Simulation summary

r2SCAN gives Pb₂YbSbO₆ in No. 12 an absolute value of the spin moment μ_S at the Yb site (SOC included) of 0.86 μ_B and a total spin mag. moment incl. SO coupling of 0.91 μB per formula unit.